Computed values

When Sc3Mg2Ru [P4/mmm] is calculated with r2SCAN, the plasma frequency is 3.24 eV, the rms Fermi velocity is 4.61 ×10⁵ m/s, the resistivity times mean free path is 22.6 ×10⁻¹⁶ Ω m², the lowest plasma frequency is 2.88 eV, the highest plasma frequency is 3.41 eV and the resistivity times mean free path along best axis is 20.8 ×10⁻¹⁶ Ω m².

When YRhAu2 [I4/mmm] is calculated with r2SCAN, the plasma frequency is 3.70 eV, the rms Fermi velocity is 5.71 ×10⁵ m/s, the resistivity times mean free path is 22.2 ×10⁻¹⁶ Ω m², the lowest plasma frequency is 3.36 eV, the highest plasma frequency is 4.32 eV and the resistivity times mean free path along best axis is 16.5 ×10⁻¹⁶ Ω m².